## ThCoSn (Pnma)
PBEsol results
average volume per atom: 21 Å^3/atom

## HfO2: monoclinic HfO2 with 1 C and 4 H added, in charge state +2, structure df7f60
PBEsol results
energy change from the start: -4.99 eV